Within r2SCAN, La5CoGa2 (Pbam) is found to have a mean Bader basin volume (La) of 27.2 Å³, a mean Bader basin volume (Co) of 27.1 Å³ and a mean Bader basin volume (Ga) of 34.1 Å³.

Within r2SCAN, Ca2Cu4ZnSi3 (P-4m2) is found to have a mean Bader basin volume (Ca) of 13.1 Å³, a mean Bader basin volume (Cu) of 15.9 Å³, a mean Bader basin volume (Zn) of 15.2 Å³ and a mean Bader basin volume (Si) of 19.1 Å³.

PdPt2Ga6 (P-3m1) was studied in r2SCAN, where its mean Bader basin volume (Pd) equals 20.6 Å³, its mean Bader basin volume (Pt) equals 23.8 Å³ and its mean Bader basin volume (Ga) equals 14.7 Å³.

Cu2PdPt (No. 123) was studied in r2SCAN, where its mean Bader basin volume (Pd) equals 15.0 Å³, its mean Bader basin volume (Pt) equals 17.5 Å³ and its mean Bader basin volume (Cu) equals 10.5 Å³.

Cs2F4OTi (No. 63) was studied in r2SCAN, where its mean Bader basin volume (Cs) equals 34.5 Å³, its mean Bader basin volume (Ti) equals 7.9 Å³, its mean Bader basin volume (O) equals 18.6 Å³ and its mean Bader basin volume (F) equals 16.9 Å³.

Within r²SCAN+rVV10, AuCl2K (No. 166) is found to have a mean Bader basin volume (K) of 20.4 Å³, a mean Bader basin volume (Au) of 28.1 Å³ and a mean Bader basin volume (Cl) of 27.8 Å³.

Within r2SCAN, Ag5Pt3 (No. 12) is found to have a mean Bader basin volume (Pt) of 17.0 Å³ and a mean Bader basin volume (Ag) of 16.0 Å³.

Ag2ScSe6Sn3 (No. 12) was studied in r2SCAN, where its mean Bader basin volume (Ag) equals 20.0 Å³, its mean Bader basin volume (Sc) equals 11.2 Å³, its mean Bader basin volume (Sn) equals 22.4 Å³ and its mean Bader basin volume (Se) equals 28.8 Å³.

Ca2InPd2 (No. 65) was studied in r2SCAN, where its mean Bader basin volume (Ca) equals 14.4 Å³, its mean Bader basin volume (Pd) equals 26.7 Å³ and its mean Bader basin volume (In) equals 36.1 Å³.

Within r²SCAN+rVV10, FePSr (No. 129) is found to have a mean Bader basin volume (Sr) of 28.6 Å³, a mean Bader basin volume (Fe) of 11.8 Å³ and a mean Bader basin volume (P) of 26.5 Å³.

Within r2SCAN, La2ZrCo9 (R-3m) is found to have a mean Bader basin volume (La) of 19.4 Å³, a mean Bader basin volume (Zr) of 14.4 Å³ and a mean Bader basin volume (Co) of 13.9 Å³.

AuCuRb2S2 (No. 12) was studied in r²SCAN+rVV10, where its mean Bader basin volume (Rb) equals 29.8 Å³, its mean Bader basin volume (Cu) equals 18.4 Å³, its mean Bader basin volume (Au) equals 29.2 Å³ and its mean Bader basin volume (S) equals 36.8 Å³.

I7RbSn2Tl2 (No. 44) was studied in r²SCAN+rVV10, where its mean Bader basin volume (Rb) equals 31.8 Å³, its mean Bader basin volume (Tl) equals 33.8 Å³, its mean Bader basin volume (Sn) equals 25.6 Å³ and its mean Bader basin volume (I) equals 51.3 Å³.

Within r²SCAN+U, Cr2Ge4MgO12 (No. 5) is found to have a mean Bader basin volume (Mg) of 5.1 Å³, a mean Bader basin volume (Cr) of 7.9 Å³, a mean Bader basin volume (Ge) of 7.6 Å³ and a mean Bader basin volume (O) of 14.4 Å³.

Within r²SCAN+U, CrMn2O6Ta (No. 146) is found to have a mean Bader basin volume (Mn) of 10.2 Å³, a mean Bader basin volume (Cr) of 7.7 Å³, a mean Bader basin volume (Ta) of 8.9 Å³ and a mean Bader basin volume (O) of 12.1 Å³.

AgCoS2 (No. 160) was studied in r2SCAN, where its mean Bader basin volume (Ag) equals 20.0 Å³, its mean Bader basin volume (Co) equals 9.0 Å³ and its mean Bader basin volume (S) equals 18.2 Å³.

I6In3KNa2 (No. 12) was studied in r²SCAN+rVV10, where its mean Bader basin volume (K) equals 22.0 Å³, its mean Bader basin volume (Na) equals 10.6 Å³, its mean Bader basin volume (In) equals 32.9 Å³ and its mean Bader basin volume (I) equals 54.1 Å³.

Within r²SCAN+rVV10, C10H6I2 (No. 9) is found to have a mean Bader basin volume (C) of 11.1 Å³, a mean Bader basin volume (H) of 6.7 Å³ and a mean Bader basin volume (I) of 44.7 Å³.

AgLaSc2 (No. 123) was studied in r2SCAN, where its mean Bader basin volume (La) equals 35.1 Å³, its mean Bader basin volume (Sc) equals 17.3 Å³ and its mean Bader basin volume (Ag) equals 31.5 Å³.

arsenopyrite-type RuSbTe (P21/c) was studied in r2SCAN, where its mean Bader basin volume (Ru) equals 18.0 Å³, its mean Bader basin volume (Sb) equals 23.6 Å³ and its mean Bader basin volume (Te) equals 25.3 Å³.

BaO7Sr2Ti2 (No. 139) was studied in r2SCAN, where its mean Bader basin volume (Ba) equals 20.1 Å³, its mean Bader basin volume (Sr) equals 16.5 Å³, its mean Bader basin volume (Ti) equals 6.8 Å³ and its mean Bader basin volume (O) equals 13.3 Å³.

TiCoRuZn (P4mm) was studied in r2SCAN, where its mean Bader basin volume (Ti) equals 9.2 Å³, its mean Bader basin volume (Co) equals 14.1 Å³, its mean Bader basin volume (Ru) equals 17.8 Å³ and its mean Bader basin volume (Zn) equals 11.8 Å³.

CuMg15 (No. 187) was studied in r2SCAN, where its mean Bader basin volume (Mg) equals 13.6 Å³ and its mean Bader basin volume (Cu) equals 41.6 Å³.

ludwigite-type BFe2MgO5 was studied in r²SCAN+U, where its mean Bader basin volume (Mg) equals 4.6 Å³, its mean Bader basin volume (Fe) equals 8.4 Å³, its mean Bader basin volume (B) equals 1.6 Å³ and its mean Bader basin volume (O) equals 13.0 Å³.